Task: estimate the r2SCAN+rVV10 result for the reaction O-H* + AlMe2(OiPr) → O-AlMe(OiPr)* + CH4 (first ligand exchange) on non-crystalline SiO2 with 4.1 surface OH per nm² (1.45 nm² cell) (remark: this method missed its lab check on barriers; one patch of a glass that a learned potential made; the reference surface relaxed to a lower form).
Answer: activation barrier (from the adsorbed state) 0.63 eV, transition-state energy (relative to the separated reactants) -1.20 eV and reverse barrier (from the adsorbed products) 1.23 eV

Task: estimate the RPBE//r2SCAN+rVV10 result for the etch step (*Si)GeH3 + HCl(g) → *SiH + GeH3Cl(g) (HCl breaking the last Ge-Si back bond) on H-terminated Si(111) with one H per top-layer Si atom (1.15 nm² cell) (remark: r2SCAN+rVV10 missed its lab check on barriers).
Answer: activation barrier (from the adsorbed state) 1.82 eV, transition-state energy (relative to the separated reactants) 1.88 eV, reverse barrier (from the adsorbed products) 2.23 eV and overall barrier (largest rise from any state to a later one, desorption included) 1.88 eV

Task: estimate the RPBE//r2SCAN+rVV10 result for the etch step (*GeH)(*Si)2SiH + H2O(g) → (*GeH)(*Si)SiH(OH) + *SiH (H2O breaking the Si-Si back bond) on Si0.5Ge0.5(100)-(2×1):H (one H per dimer atom) (at the Si that starts bonded to H at 1.49, Si at 2.35, Si at 2.36 and Ge at 2.46 Å, whose 2.36 Å bond breaks, 1.22 nm² cell) (remark: r2SCAN+rVV10 missed its lab check on barriers; one random arrangement of the alloy).
Answer: activation barrier (from the adsorbed state) 1.57 eV, transition-state energy (relative to the separated reactants) 1.68 eV, reverse barrier 1.41 eV and overall barrier (largest rise from any state to a later one) 1.68 eV